Computed values

Within HSE06, a La-for-Ba substitution in SrBa5O6 [C2/m, monoclinic] (site 4g at 0 0.34 0) is found to have a donor level (0/+1) above Ev of 3.48 eV and a donor level (0/+1) below Ec of 0.00 eV.